Calculated properties

RPBE + dilute-defect thermodynamics gives NiSi [Pnma] (0.2 at.% excess Ni) (remark: the same calculation in r2SCAN missed its lab check on diffusion in compounds; a lower path may exist) an effective activation energy at 300 °C of diffusion by the Ni vacancy, formation plus migration (along b) of 3.83 eV and an effective activation energy at 300 °C of diffusion by the Si antisite-vacancy pair, formation plus migration (along b) of 7.33 eV.